Calculated properties

EuSrTi2O6 (space group I-42m, tetragonal), pressurized to 6 GPa by PET-OMat-S (machine-learned potential) → volume per atom 11.8 Å³/atom
C6H3I2NSe3 (space group P-1, triclinic) by r2SCAN+D3(BJ) → volume per atom 18.2 Å³/atom